{"formula": "SiO2 on the polar faces of 4H-SiC", "case": "C atom (bonded to 1 H at 1.10 Å and 3 Si at 1.86 to 1.87 Å; bonded to the added H; 1.0 Å into the 4H-SiC from the interface at the Si face (0001) of 4H-SiC) at a Si vacancy with added 2 H (charge 0; 3.0 Å into the 4H-SiC from the interface at the Si face (0001) of 4H-SiC) in a stack", "xc": "r2SCAN ΔSCF on HSE06 geometries", "remark": "atoms' shifts narrowly missed their lab check; one small model of the interface", "C 1s chemical shift relative to the same atom in the absence of the defect [eV]": 0.10}
{"formula": "W(110), with half a layer of O in threefold hollows (2×1)", "case": "C atom (in CH3O; bonded to 3 H and O) of the adsorbed product of the step MeOH → OMe* + H* (MeOH dissociates at a bond to H), coverage 0.88 per nm²", "xc": "r2SCAN ΔSCF on r2SCAN+rVV10 geometries", "remark": "not checked against measurements; the product may have lower forms", "core-level C 1s binding-energy shift (relative to C bonded to 3 H and O in gaseous MeOH, after adding the adsorbate-free surface's work function) [eV]": -1.31, "initial-state part of the C 1s shift (relative to C bonded to 3 H and O in gaseous MeOH, after adding the adsorbate-free surface's work function) [eV]": 1.45, "final-state (screening) part of the C 1s shift (relative to C bonded to 3 H and O in gaseous MeOH, after adding the adsorbate-free surface's work function) [eV]": -2.76}
{"formula": "HfO₂ (amorphous, 6.7 surface OH per nm²)", "case": "C atom (in a molecule with no bond to the surface; bonded to 3 H and S) of intact adsorbed MeSO3H, coverage 0.84 per nm²", "xc": "r2SCAN ΔSCF on r2SCAN+rVV10 geometries", "remark": "not checked against measurements; one small patch, and a learned potential made the glass; at best metastable, as a reacted form is lower", "C 1s core-level shift (CLS) referenced to C with 3 H and one S as bonded neighbors in the free methanesulfonic acid molecule [eV]": -1.82, "initial-state part of the C 1s shift (relative to C bonded to 3 H and S in gaseous MeSO3H) [eV]": -0.60, "final-state (screening) part of the C 1s shift (relative to C bonded to 3 H and S in gaseous MeSO3H) [eV]": -1.22}
{"formula": "pristine RuAl(110)", "case": "C atom (bonded to 3 H and C; one of 2 alike) of intact adsorbed iPrOH, coverage 1.00 per nm²", "xc": "RPBE ΔSCF on r2SCAN+rVV10 geometries", "remark": "not checked against measurements", "core-level C 1s binding-energy shift (relative to C bonded to 3 H and C in gaseous iPrOH, a mean over 2 such atoms, after adding the adsorbate-free surface's work function) [eV]": -1.24}
{"formula": "clean (0001) surface of β-Si₃N₄", "case": "C atom (in C2H6N; bonded to 3 H and N; 1.7 Å above the adsorbate-free surface's top heavy atom) of reacted Ti(NMe2)4 (split into C6H18N3Ti (on N and Si) and C2H6N (on Si)), coverage 0.67 per nm²", "xc": "r2SCAN ΔSCF on r2SCAN+rVV10 geometries", "remark": "not checked against measurements; the surface is metastable, as it has a lower form; other products may be lower", "core-level C 1s binding-energy shift relative to C bonded to 3 H and N in gaseous Ti(NMe2)4, a mean over 8 such atoms [eV]": -0.44, "initial-state part of the C 1s shift (relative to C bonded to 3 H and N in gaseous Ti(NMe2)4, a mean over 8 such atoms) [eV]": 0.66, "final-state (screening) part of the C 1s shift (relative to C bonded to 3 H and N in gaseous Ti(NMe2)4, a mean over 8 such atoms) [eV]": -1.10}
{"formula": "clean monoclinic ZrO₂(1̄11) surface", "case": "C atom (bonded to H and 2 C; one of 3 alike) of intact adsorbed pyridine, coverage 0.75 per nm²", "xc": "HSE06 ΔSCF on r2SCAN+rVV10 geometries", "remark": "not checked against measurements", "ΔBE(C 1s) relative to C bonded to H and 2 C in gas-phase pyridine, 3-atom average [eV]": 0.04}
{"formula": "(101) face of alpha-cristobalite SiO₂ carrying 4.9 hydroxyls per square nanometre as single silanols", "case": "C atom (in a molecule with no bond to the surface; bonded to 2 H, N and C; one of 4 alike) of intact adsorbed Zr(NEtMe)4, coverage 0.61 per nm²", "xc": "r2SCAN ΔSCF on r2SCAN+rVV10 geometries", "remark": "not checked against measurements; at best metastable, as a reacted form is lower", "core-level C 1s binding-energy shift relative to C bonded to 2 H, N and C in gaseous Zr(NEtMe)4 [eV]": 0.17, "initial-state part of the C 1s shift (relative to C bonded to 2 H, N and C in gaseous Zr(NEtMe)4) [eV]": 0.68, "final-state (screening) part of the C 1s shift (relative to C bonded to 2 H, N and C in gaseous Zr(NEtMe)4) [eV]": -0.51}
{"formula": "(001)-oriented anatase TiO₂ after surface hydroxylation (4.7 × 10¹⁴ terminal OH groups/cm²)", "case": "C atom (in C6H18N3Zr; bonded to 3 H and N; one of 6 alike) of the adsorbed product of the step O-H* + Zr(NMe2)4 → O-Zr(NMe2)3* + HNMe2, coverage 0.78 per nm²", "xc": "HSE06 ΔSCF on r2SCAN+rVV10 geometries", "remark": "not checked against measurements; the real surface's full reconstruction is left out; the product may have lower forms", "shift in C 1s binding energy from C bonded to 3 H and N in gas-phase Zr(NMe2)4 (mean over 8 atoms) [eV]": -0.09}
{"formula": "adsorbate-free Cu (111) facet", "case": "C atom (bonded to N and 3 C) of intact adsorbed tBuNHNH2, coverage 1.14 per nm²", "xc": "RPBE ΔSCF on r2SCAN+rVV10 geometries", "remark": "not checked against measurements; the hole is probably overscreened in this small cell", "core-level C 1s binding-energy shift (relative to C bonded to N and 3 C in gaseous tBuNHNH2, after adding the adsorbate-free surface's work function) [eV]": 0.34}
{"formula": "hydroxylated wurtzite ZnO(0001) with a bridging OH density of 5.6 × 10¹⁴ cm⁻²", "case": "C atom (in C4H10Al; bonded to 2 H, C and Al; C-C 1.54 Å, C-Al 2.07 Å) of reacted AlEt3 (split into C4H10Al (on O) and C2H5 (on Zn)), coverage 0.92 per nm²", "xc": "r2SCAN ΔSCF on r2SCAN+rVV10 geometries", "remark": "not checked against measurements; the slab has an unscreened polarization field; other products may be lower", "XPS chemical shift of C 1s with respect to C bound to 2 H, C and Al in gaseous triethylaluminium [eV]": -2.22, "initial-state contribution to the C 1s core-level shift relative to C bonded to 2 H, C and Al in gaseous AlEt3 [eV]": -0.68, "final-state part of the C 1s CLS vs. C bonded to 2 H, C and Al in gas-phase triethylaluminum [eV]": -1.54}
{"formula": "clean (010) surface of β-Ga₂O₃", "case": "C atom (in C2H5Zn; bonded to 3 H and C) of reacted ZnEt2 (split into C2H5Zn (on Ga and O) and C2H5 (on Ga)), coverage 0.73 per nm²", "xc": "r2SCAN ΔSCF on r2SCAN+rVV10 geometries", "remark": "not checked against measurements; the surface is metastable, as it has a lower form; other products may be lower", "carbon 1s binding-energy shift relative to gas-phase Zn(C2H5)2 C bonded to 3 H and C [eV]": 0.22, "initial-state part of the C 1s shift (relative to C bonded to 3 H and C in gaseous ZnEt2) [eV]": 1.39, "final-state contribution to the C 1s core-level binding-energy shift relative to C bonded to 3 H and C in gas-phase ZnEt2 [eV]": -1.17}
{"formula": "adsorbate-free Co (0001) facet", "case": "C atom (bonded to 2 O and C, and to Co of the surface) of intact adsorbed CF3COOH, coverage 1.19 per nm²", "xc": "RPBE ΔSCF on r2SCAN+rVV10 geometries", "remark": "not checked against measurements", "vacuum-referenced C 1s binding-energy shift (work function of the adsorbate-free surface added) vs. gas-phase CF₃COOH (C bonded to 2 O and C) [eV]": -4.81}
{"formula": "O-covered Ir(111) (0.25 ML, fcc sites, 2×2)", "case": "C atom (bonded to 3 H and C) of intact adsorbed (1,3-cyclohexadiene)(methylcyclopentadienyl)iridium, coverage 0.98 per nm²", "xc": "r2SCAN ΔSCF on r2SCAN+rVV10 geometries", "remark": "not checked against measurements; partly dissociated, with a bond stretched by over 18%; a bond of the surface opens", "core-level C 1s binding-energy shift (relative to C bonded to 3 H and C in gaseous Ir(MeCp)(chd), after adding the adsorbate-free surface's work function) [eV]": -0.63, "initial-state part of the C 1s shift (relative to C bonded to 3 H and C in gaseous Ir(MeCp)(chd), after adding the adsorbate-free surface's work function) [eV]": 1.15, "final-state (screening) part of the C 1s shift (relative to C bonded to 3 H and C in gaseous Ir(MeCp)(chd), after adding the adsorbate-free surface's work function) [eV]": -1.78}
{"formula": "bare C54-TiSi2(001)", "case": "C atom (in C8H24N4Ta; bonded to 3 H and N; one of 7 alike) of reacted Ta(NMe2)5 (split into C8H24N4Ta (on Si and Ti) and C2H6N (on Ti)), coverage 0.64 per nm²", "xc": "PBEsol ΔSCF on r2SCAN+rVV10 geometries", "remark": "not checked against measurements; the thin slab distorts; the surface is metastable, as it has a lower form; other products may be lower", "C 1s XPS chemical shift vs. C bonded to 3 H and N in gas-phase Ta[N(CH3)2]5 (adsorbate-free surface work function added) [eV]": -1.29}
{"formula": "unpassivated germanium (100) in the p(2×2) tilted-dimer structure", "case": "C atom (bonded to 3 H and Al; one of 2 alike) of intact adsorbed AlMe2Cl, coverage 0.78 per nm²", "xc": "HSE06 ΔSCF on r2SCAN+rVV10 geometries", "remark": "not checked against measurements; at best metastable, as a reacted form is lower", "C 1s core-level shift with respect to C bound to 3 H and Al in gaseous dimethylaluminum chloride [eV]": -1.89}
{"formula": "pristine AlN(101̄0)", "case": "C atom (bonded to H, 2 C and Ru; one of 7 alike) of intact adsorbed Ru(EtCp)2, coverage 0.59 per nm²", "xc": "r2SCAN ΔSCF on r2SCAN+rVV10 geometries", "remark": "not checked against measurements; partly dissociated, with a bond stretched by over 18%", "core-level C 1s binding-energy shift (relative to C bonded to H, 2 C and Ru in gaseous Ru(EtCp)2, a mean over 7 such atoms) [eV]": -0.45, "initial-state part of the C 1s shift (relative to C bonded to H, 2 C and Ru in gaseous Ru(EtCp)2, a mean over 7 such atoms) [eV]": 0.57, "final-state (screening) part of the C 1s shift (relative to C bonded to H, 2 C and Ru in gaseous Ru(EtCp)2, a mean over 7 such atoms) [eV]": -1.02}